DFT results

Q: What does r2SCAN+D3 give for NaBaAsSe3 [No. 147]?
A: The cell volume per atom is 29.2 Å3/atom.